Simulation summary

1. oxidation of the Ge–Sn linkage in the GeSn model compound GeF3–SnH3 with AcOOH in H2O, 3 additional explicit water molecules, 1 M etchant, stepwise oxidation: B3LYP-D4/C-PCM (remark: this method missed its lab check) Gibbs energy rise at 25 °C (between the two points that set ωB97M-V's barrier) 55.8 kJ/mol
2. lone In ad-atom on Mo(110): GGA-PBEsol (remark: the same calculation in r2SCAN+rVV10 missed its lab check on metal adatoms) adsorption energy from the free atom (negative if bound) -3.331 eV
3. F on O's site in amorphous In-Ga-Zn oxide (In:Ga:Zn = 1:3:2), mean over sites, Fermi level at the conduction band minimum, against ½F2 and ½O2: r2SCAN meta-GGA (remark: a learned potential made the glass; not checked against measurements) formation energy (charge +1) -0.47 eV
4. amorphous SiO2 with 4.1 OH/nm², reaction O-H* + Si(OH)(OtBu)3 → O-Si(OtBu)3* + H2O (Si(OH)(OtBu)3 = tris(tert-butoxy)(hydroxy)silane), cell footprint 1.45 nm²: HSE06-D3(BJ)//r2SCAN+rVV10 (remark: not checked against measurements; one patch of a glass that a learned potential made; the slab has a lower form) reaction energy (from the separated reactants to the adsorbed products) -1.22 eV, reaction energy (from the separated reactants to the separated products) -1.19 eV, desorption energy of the gaseous product 0.04 eV
5. amorphous Al2O3 with 7.2 OH/nm², reaction O-H* + GaMe3 → O-GaMe2* + CH4 (GaMe3 = trimethylgallium) at a full inhibitor layer of aniline (bound by aniline + OH* → C6H6N* + H2O; 4.5 per nm²), less one molecule per cell,, cell footprint 1.11 nm²: HSE06-D3(BJ)//r2SCAN+rVV10 (remark: not checked against measurements; one patch of a glass that a learned potential made; the slab has a lower form) reaction energy (from the separated reactants to the adsorbed products) -1.12 eV, reaction energy (from the separated reactants to the separated products) -0.92 eV
6. m-HfO2 (001) slab in vacuum (P21/c, 6 cation layers), 2×1 cell, bare, doped with 2 N for O and 1 O vacancy per 53 Å² cell, dopants in the middle layers: r2SCAN+rVV10 (remark: not checked against measurements) mean number of cations bound to N 4, mean bond length of N 2.145 Å, mean Bader charge of N -1.69 e, shortest distance from N to O vacancy 4.04 Å, shortest distance from N to N 5.44 Å, shortest distance from O vacancy to N 2.24 Å
7. Si on the Ti sublattice at the (131) twin in C54 TiSi2, 1.37 solute atoms per nm², axes named a < b < c: LAK + Landauer transport (remark: the same calculation in r2SCAN missed its lab check on pure metals' clean boundaries; may not be converged) specific resistance added to the clean boundary's -0.13 fΩ m², specific resistance 1.78 fΩ m², mean electron reflection probability 52.8 %, Landauer conductance per area 0.2966 ×10¹⁵ S/m²
8. the aqueous cleavage of the Si-O bond of Si(OH)3-OSiH3 (a cluster model of SiO2) by H2F3⁻, 3 further explicit waters, etchant at 1 mol/L, an alternative to the lowest path found, associative path: PBE0-D3(BJ)/SMD//B3LYP-D4 (remark: this method missed its lab check) Gibbs energy barrier at 25 °C (largest rise from the reactants or any minimum reached first) 52.2 kJ/mol
9. the rock-salt ZrN(001) / fcc Cu(111) junction, listed from the bottom up, matched at 8:15 surface cells, strained by up to 1.3%, close-packed rows parallel: r2SCAN meta-GGA (remark: this method missed its lab check; an idealized interface) work of adhesion (between the lower ZrN and the upper Cu) 1.60 J/m²
10. chlorine atom replacing rhodium at the Σ3 [1-10](112) symmetric tilt grain boundary in RhAl of CsCl type, 1 solute atom per 0.87 nm²: RPBE (remark: not checked against measurements) segregation energy from a substitutional site in bulk RhAl (negative if bound) (most stable site) -1.46 eV
11. a-InGaO (In:Ga = 2:1), Ga atom (neighbours O at 1.83, 1.87 and 1.88 Å; H at 1.54 Å; nearest metal In at 3.22 Å; 1.54 Å from the defect) at interstitial H (charge -1; as H on metal; nearest metals Ga at 1.5 Å, Ga at 2.6 Å, Ga at 2.9 Å, In at 2.9 Å and In at 3.3 Å): HSE06 ΔSCF on r2SCAN geometries (remark: not checked against measurements; a learned potential made the glass; usually not the lowest form at this charge; includes a lasting rearrangement of the glass; without the cell's charged background, about 0.2 eV higher per unit of positive charge) core-level Ga 2p binding-energy shift (relative to its element's mean in the defect-free film) -0.69 eV
12. loss of the CH3C(O)CHC(CH2)O ligand from adsorbed Rh(CH3C(O)CHC(CH2)O)(CO)2, giving Rh(CO)2* + CH3C(O)CHC(CH2)O*, on Rh(211): harmonic transition-state theory on RPBE//rev-vdW-DF2 (remark: an earlier saddle may be higher) log10 of the forward rate constant in s⁻¹ (200 °C) 5.4, log10 of the forward rate constant in s⁻¹ (300 °C) 6.6, log10 of the forward rate constant in s⁻¹ (400 °C) 7.4, log10 of the backward rate constant in s⁻¹ (300 °C, per site at unit coverages) 3.8
13. Al2 Pt3 Sr1 (#191), at the r2SCAN equilibrium geometry: r2SCAN meta-GGA product ρλ of resistivity and mean free path (constant mean free path, along a) 34.7 ×10⁻¹⁶ Ω m², product ρλ of resistivity and mean free path (constant mean free path, along c) 7.31 ×10⁻¹⁶ Ω m², product ρλ of resistivity and mean free path (constant mean free path, from the conductivity's mean over directions) 15.4 ×10⁻¹⁶ Ω m²
14. Kr–La pair (neutral atoms, isolated), head-on approach along the lowest potential curve found, at the stated c.m. energy: scalar-relativistic CCSD(T) (remark: not checked against measurements; less sure, as one determinant describes the pair poorly) distance of closest approach (at 3 eV) 2.318 Å
15. a-InGaZnO (In:Ga:Zn = 5:1:3), O atom (bonded to 3 In; 3.99 Å from the defect) at an O vacancy holding two H (charge +2; as one H on metal and a hydroxyl; the missing O was bonded to 3 In and 1 Zn; nearest metals In at 2.0 Å, In at 2.5 Å, In at 2.6 Å, Zn at 2.6 Å and In at 3.6 Å): HSE06 on r2SCAN geometries (remark: such values missed their lab check; a learned potential made the glass) quadrupole coupling C_Q of ¹⁷O 3.90 MHz
16. gas-phase dissociation GaMe(Me-amd) → GaMe + Me-amd, Me-amd: N,N'-dimethylacetamidinato: B2GP-PLYP-D3(BJ)//ωB97X-D3(BJ) (remark: not checked against measurements) bond dissociation energy at 0 K 2.45 eV